{"formula": "GdKTe2 (10-10)", "sg": "R-3m, no. 166", "case": "7.7 Å thick", "xc": "r²SCAN", "largest local magnetic moment (spin contribution) [Bohr magnetons]": 7.079}